First-principles data

| Crystal | Case | Theory | Remark | ν̃_harm [1/cm] |
|---|---|---|---|---|
| otherwise H-covered Si(001)-2×1 | band of the rock of SiH2 bonded to Ge and Si (mixed with the rock of SiH3 bonded to Si; motion of the slab's own bonds; one mode per cell) at the reacting site after the step Si2H6(g) → Si2H5* + H* (at the two atoms of one dimer (bare Si and bare Ge)), 2.4 nm² cell | DFT-PBEsol | the product may have lower forms; less sure, as it couples to atoms that were held | 317 |